First-principles data

Formula, Space group, Case, Theory, Remark, Result
Al7P3As4, R3m, "neutral vacancy on the Al sublattice (site 5 of 7), 42-atom supercell", r2SCAN, "doubtful: the moment doesn't fit the electron count, so bands are partly filled on this k-mesh", theoretical largest spacing between adjacent energy levels near the Fermi level 0.771 eV; theoretical occupied-unoccupied gap 0.000 eV
PbCd5S2Se4, Cm, "neutral vacancy on the Se sublattice (site 2 of 4), 36-atom supercell", GW (G0W0@r2SCAN), -, theoretical largest spacing between adjacent energy levels near the Fermi level 1.832 eV; theoretical occupied-unoccupied gap 1.832 eV
CdZnTe2, P-4m2, -, HSE06, -, theoretical largest spacing between adjacent energy levels near the Fermi level 1.741 eV; theoretical occupied-unoccupied gap 1.741 eV
Mg5SbZn3S9, P1, far pair, HSE06, -, theoretical largest spacing between adjacent energy levels near the Fermi level 1.365 eV; theoretical occupied-unoccupied gap 1.365 eV
InGaAlP3, Pm, -, HSE06, -, theoretical largest spacing between adjacent energy levels near the Fermi level 2.167 eV; theoretical occupied-unoccupied gap 2.167 eV
Ga4Te2SeS, -, "neutral vacancy on the Ga sublattice (site 5 of 8) in a sheet, 32-atom supercell", HSE06, -, theoretical largest spacing between adjacent energy levels near the Fermi level 1.681 eV; theoretical occupied-unoccupied gap 0.222 eV; total magnetization of the cell 1 μB; max. atomic spin moment ms 0.361 μB
Zn8SSeTe6, Pmm2, -, r2SCAN+D4, -, theoretical largest spacing between adjacent energy levels near the Fermi level 1.526 eV; theoretical occupied-unoccupied gap 1.526 eV
PoS, P1, -, HSE12s, -, theoretical largest spacing between adjacent energy levels near the Fermi level 0.971 eV; theoretical occupied-unoccupied gap 0.971 eV